crystal  space group  method  result  measured
monoclinic Ga2S3  Cc  HSE06  calculated band gap 3.1 eV  band gap = 2.8 eV
RhNi5Mg6  Cmmm  r2SCAN  states at the Fermi level 0.32 per eV per atom  -
RbCoScCl6  C2  HSE06  sizes of the largest moments within atomic spheres (Co) 2.69 μB  -
ordered ZrTe0.5Se1.5  C2/m  HSE06  calculated band gap 0.4 eV  -
LiNiSO4F  P-1  r2SCAN+U  field gradient Vzz (Li) -0.135 ×10²¹ V/m²; field gradient's asymmetry (Li) 0.75; quadrupole coupling size (Li) 0.131 MHz; highest NQR line (Li) 0.071 MHz; field gradient Vzz (S) -0.97 ×10²¹ V/m²; field gradient's asymmetry (S) 0.40  -
Zn2Ga10Sn  Fmmm  r2SCAN  permittivity at 633 nm (ε1) -53; permittivity at 633 nm (ε2) 23  -
CoPtSnO6  P42nm  r2SCAN+U  net magnetic moment 0.0 μB/atom  -
MnCs2SiSe4  Fddd  r2SCAN+rVV10  hole mass (along a) 5.3 m_e; hole mass (along b) 13 m_e; hole mass (along c) 21 m_e  -
IrRh2Mo  Ama2  r2SCAN  states at the Fermi level per eV per atom of its element (Mo 4d) 0.70; states at the Fermi level per eV per atom of its element (Rh 4d) 0.73; states at the Fermi level per eV per atom of its element (Ir 5d) 0.58  -
YLi3I6  C2  r2SCAN+rVV10  distance to the next valence band 0.00 eV  -
MgPt2Cu  I4/mmm  r2SCAN  mean Bader charge (Mg) 1.64 e; mean Bader charge (Pt) -0.93 e; mean Bader charge (Cu) 0.22 e  -
VAlTlF6  Imma  r2SCAN+U  mean Bader charge (Tl) 0.91 e; mean Bader charge (Al) 2.64 e; mean Bader charge (V) 1.63 e; mean Bader charge (F) -0.87 e  -
Rh3Ca2P3  Immm  r2SCAN  electrons per atom (filled shells, Rh 4d) 8.4; band centre from the Fermi level (filled shells, Rh 4d) -2.90 eV; electrons per atom (filled shells, P 3p) 3.8; band centre from the Fermi level (filled shells, P 3p) -4.40 eV  -
Bi2AgCa  P4/nmm  r2SCAN+rVV10  unscreened plasma energy of free electrons 4.67 eV; least unscreened plasma energy over polarisations 3.77 eV; lowest plasmon 2.32 eV; width of clear window above plasmon 0.00 eV; plasmonic quality −ε1/ε2 at 633 nm 1.2; sunlight absorbed by an opaque piece 33 %  -
ZnPt2Mn  Pmmm  r2SCAN  calculated band gap 0.0 eV  -
Ir2RuNi  P4/mmm  r2SCAN  site moments (Ni) 0.56 μB; site moments (Ru) -0.08 μB; site moments (Ir) 0.13 μB  -
AlGaCu4La2  P-3m1  r2SCAN  volume 20 Å³/atom  -
PuHICl  R3m  r2SCAN+rVV10  nearest neighbours (Pu–H) 2.30 Å; nearest neighbours (Pu–Cl) 2.85 Å; nearest neighbours (H–I) 3.13 Å  -
RhCsTe2  R-3m  r2SCAN+rVV10  electrons per atom (filled shells, Te 5p) 4.4; band centre from the valence band top (filled shells, Te 5p) -2.83 eV  -
LiLaC2O6  C2/c  r2SCAN shifted to the HSE06 gap  refractive index at long wavelengths 1.69; electronic permittivity 2.85; refractive index at 589 nm 1.70; birefringence at long wavelengths 0.145; birefringence at 589 nm 0.150; Abbe number 65  -
Nb2CoMg2O8  C2/c  r2SCAN+U  elastic constant (C11) 238 GPa; elastic constant (C12) 106 GPa; elastic constant (C13) 102 GPa; elastic constant (C22) 249 GPa; elastic constant (C23) 110 GPa; elastic constant (C33) 280 GPa  -
CsPbH3F6  R-3  r2SCAN  electron mass (in the ab plane) 1.4 m_e; electron mass (along c) 1.8 m_e  -
Fe2Co2CaBaO7  P1  r2SCAN+U  mean Bader charge (Ba) 1.60 e; mean Bader charge (Ca) 1.60 e; mean Bader charge (Co) 1.27 e; mean Bader charge (Fe) 1.76 e; mean Bader charge (O) -1.32 e  -
ZnTi2N MAX phase  -  r2SCAN  states at the Fermi level 0.47 per eV per atom  -
Pd2Ni2TiZrHfAs4  Pm  r2SCAN  elastic constant (C11) 202 GPa; elastic constant (C12) 108 GPa; elastic constant (C13) 93.1 GPa; elastic constant (C22) 208 GPa; elastic constant (C23) 107 GPa; elastic constant (C33) 264 GPa  -
Pu3PaTl3S8  R-3m  r2SCAN+rVV10  distance to the next valence band of its spin 0.55 eV  -
Zn2P2S6  R-3  r2SCAN+rVV10  energy above hull 0.0 meV/atom; cohesive energy 3.42 eV/atom; density 3.25 g/cm³  Zn2P2S6 (monoclinic, C2/m): density = 3.207 g/cm³ (calculated from X-ray cell)
Zr2Pt  I4/mcm  r2SCAN  field gradient Vzz (Zr) 8.07 ×10²¹ V/m²; field gradient's asymmetry (Zr) 0.72; quadrupole coupling size (Zr) 34.3 MHz; highest NQR line (Zr) 9.51 MHz  -
C2H6SeSCl2  P21  r2SCAN+rVV10  electron density of states mass 11 m_e; effective density of conduction states at 300 K 9.7e+20 per cm³; distance to the next conduction band 0.00 eV; hole mass 6.6 m_e; hole density of states mass 9.3 m_e; effective density of valence states at 300 K 7.2e+20 per cm³  -
AuNaGe  Imm2  r2SCAN  mean Bader basin volume (Na) 8.9 Å³; mean Bader basin volume (Au) 29.2 Å³; mean Bader basin volume (Ge) 22.3 Å³  -
In3YCl6  P21/c  r2SCAN+rVV10  mean Bader charge (Y) 2.17 e; mean Bader charge (In) 0.81 e; mean Bader charge (Cl) -0.76 e  -
BaAgScTe2Se  Cmcm  r2SCAN+rVV10  electrons per atom (filled shells, Te 5s) 1.8; band centre from the valence band top (filled shells, Te 5s) -10.86 eV; electrons per atom (filled shells, Te 5p) 5.0; band centre from the valence band top (filled shells, Te 5p) -2.34 eV; electrons per atom (filled shells, Se 4p) 5.0; band centre from the valence band top (filled shells, Se 4p) -2.95 eV  -